First-principles data

[optB88-vdW//rev-vdW-DF2] the reaction IrF6* + AlI2* → IrF5* + AlFI2* on Al/Ir-terminated IrAl(110) (remark: this method puts whole depositions too far uphill; the surface itself rearranges): reaction energy (each species adsorbed separately) = -3.33 eV
[rev-vdW-DF2] the reaction Ru(PhEt)* → Ru* + PhEt* on Ru(10-11), PhEt: ethylbenzene (remark: this method puts whole depositions too far uphill): reaction energy (each species adsorbed separately) = -0.41 eV